Computed values

Calculations on the reaction HCOOH* → HCO* + OH* on Rh(111) precovered with 3.0 PF3 per nm² (1.01 nm² cell) with rev-vdW-DF2 (remark: this method missed its lab check on clean surfaces' barriers; the barrier may be too high, as the path starts above the reactants' lowest state; any barrier to entering the layer is left out) yield an energy of the activated complex relative to the reactant in the gas phase of -0.21 eV.
With optB88-vdW//rev-vdW-DF2, we obtain for the elementary step MoF$_6$* → MoF$_5$* + F* on tetragonal MoSi$_2$(112) (Si termination) with CH$_3$ pre-adsorbed at 6.5 per nm² (surface cell area 1.24 nm²) (remark: the same calculation in rev-vdW-DF2 missed its lab check on clean surfaces' barriers; the layer has a lower arrangement that the search missed; the saddle has no imaginary mode on a rigid slab; the surface itself rearranges; the layer rearranges into a higher form than its reference, and a lower one may exist; may include a further rebuilding of the surface; any barrier to entering the layer is left out; the saddle is mainly another motion than the bond's breaking) an energy of the activated complex relative to the reactant in the gas phase of -0.69 eV.
With r2SCAN+rVV10//rev-vdW-DF2, we obtain for the elementary step Si$_3$H$_8$* ⟶ SiH$_3$SiH$_2$* + SiH$_3$* on Mo$_3$Si(110) (Si termination) precovered with 3.7 N(CH$_3$)$_2$/nm² (surface cell area 1.35 nm²) (remark: the same calculation in rev-vdW-DF2 missed its lab check on clean surfaces' barriers; the layer rearranges into a higher form than its reference, and a lower one may exist; the search may have missed a lower arrangement of the layer) an energy of the activated complex relative to the reactant in the gas phase of -1.42 eV and a change in transition-state energy from the clean surface, with both energies relative to the gas of 0.36 eV.
Calculations on Cl elimination from adsorbed NbCl$_5$ to adsorbed NbCl$_4$ on Si-terminated NbSi$_2$(10$\bar{1}$2) already carrying 7.8 Cl/nm² (surface cell area 1.53 nm²) with rev-vdW-DF2 (remark: this method missed its lab check on clean surfaces' barriers; the layer has a lower arrangement that the search missed; the saddle has no imaginary mode on a rigid slab; the surface itself rearranges; the layer rearranges into a higher form than its reference, and a lower one may exist) yield an energy of the activated complex relative to the reactant in the gas phase of 1.90 eV.